DFT results

α-cristobalite SiO2(101) with 4.9 single silanols per nm², band of the O-H stretch of weakly hydrogen-bonded OH bonded to Si (the higher in wavenumber of 2 such; one mode per cell) at the reacting site after the step O-Hf(C5H5)(OH)2* + H2O → O-Hf(OH)3* + CpH (earlier: HfCp(NMe2)3 binds at O-H and loses NMe2 as HNMe2, then H2O replaces the grafted group's NMe2 with OH, releasing HNMe2 (twice)), 1.6 nm² cell
functional: r2SCAN+rVV10
remark: such values missed their lab check in r2SCAN+rVV10; the product may have lower forms; rough for a hydrogen-bonded group
anharmonicity-corrected wavenumber (Morse model): 3562 cm^-1